* CaPd2As [Pnma, orthorhombic]: r2SCAN absorption cross section per unit volume of a small sphere in water from 400 to 700 nm 16 μm²/μm³, absorption cross section per unit volume of a small sphere in water from 700 to 1350 nm 6.5 μm²/μm³